Q: What does HSE06 give for KPbBr3 [Cmcm]?
A: The theoretical smallest direct gap is 3.70 eV, the theoretical SOC-corrected band gap is 2.84 eV and the theoretical minimum vertical band gap in the presence of SOC is 2.92 eV.